Computed values

hexagonal MoRuP (space group P-62m, hexagonal) | r2SCAN meta-GGA | density 9.335 g/cm³ | mean distance to the nearest neighbour 2.344 Å | lattice constant a 6.028 Å | lattice constant c 3.866 Å | mean distance from the Mo site to its 15 nearest neighbours 2.860 Å
LaRuZnB2 (space group I-4m2) | r2SCAN meta-GGA | density 7.203 g/cm³ | mean distance to the nearest neighbour 2.340 Å | lattice constant a 3.657 Å | lattice constant c 11.27 Å | mean distance from the Zn site to its 4 nearest neighbours 2.155 Å